DFT results

| Formula | Space group | Case | Functional | Remark | Substitution energy E_sub [eV] |
|---|---|---|---|---|---|
| ordered In0.75Ga0.25P | R3m, rhombohedral | Ge_Ga, 1 of 4 replaced | PBEsol+D3 | doubtful: it includes the strain energy of another functional's geometry | 1.1 |
| Ge9Si5 | Cm, monoclinic | As_Si (site 2 of 5), 1 of 15 replaced | PET-OMAD-S (machine-learned potential) | - | 0.5 |